Simulation summary

Compound, System, Theory, Remark, Result
a-Zn₂SiO₄, "reaction Zn-O + H2 → Zn-H + H-O of one molecule with one Zn-O bond, at one 3.4 Å bond picked for a low transition state, with the attacked Zn bonded to 3 O, and the leaving O to 1 Si and 1 Zn at angles of 107° and 120° to the bond, with the molecule beside it, before it reacts", r²SCAN+rVV10, a learned potential made the glass; other bonds change too, QTAIM charge of the attacked Zn center 1.31 e; Bader charge of the leaving oxygen -1.51 e; QTAIM charge of the molecule's attacking H atom -0.03 e; net atomic charge of the transferred H from Bader analysis 0.04 e
a-ZnSnO₃, "reaction Zn-O + NH3 → Zn-NH2 + H-O of one molecule with one Zn-O bond, product, at a typical 2.1 Å Zn–O bond, attacked Zn bonded to 6 O, leaving O to 3 Zn and 1 Sn at 89°, 107° and 148° to the bond", r²SCAN+rVV10, a learned potential made the glass; other bonds change too, QTAIM charge of the attacked Zn center 1.30 e; Bader charge of the leaving oxygen -1.31 e; Bader charge of the molecule-derived N -1.33 e; net atomic charge of the transferred H from Bader analysis 0.66 e
a-InGaZnO₄, "reaction Zn-O + H2 → Zn-H + H-O of one molecule with one Zn-O bond, at one 2.05 Å bond picked for a low transition state, with the attacked Zn bonded to 4 O, and the leaving O to 2 Ga and 2 Zn at angles of 99°, 113° and 126° to the bond, at the transition state", r²SCAN+rVV10, a learned potential made the glass; other bonds change too; reducing the cations instead may be far more favourable, QTAIM charge of the attacked Zn center 1.25 e; Bader charge of the leaving oxygen -1.25 e; QTAIM charge of the molecule's attacking H atom -0.31 e; net atomic charge of the transferred H from Bader analysis 0.34 e